Calculated properties

compound & space group & method & average Mn BEC [e] \\
\hline
NbMn2P12 & C2/c & derived from Berry phases for the Born charges (r²SCAN+U) & -4.37 \\